Simulation summary

| Crystal | Symmetry | Case | Method | Remark | Log10 of the equilibrium pairing constant (the pairs' concentration over the product of the lone atoms', all per host atom, in dilute solution at 100 °C) | Log10 of the equilibrium pairing constant (the pairs' concentration over the product of the lone atoms', all per host atom, in dilute solution at 400 °C) |
|---|---|---|---|---|---|---|
| Cu | Fm-3m | W-F pair (W on Cu's site and F on Cu's site), 108-site supercell | PBEsol on rescaled r2SCAN geometries | not checked against measurements; only an order of magnitude, with no vibrational entropy | 2.4 | 1.3 |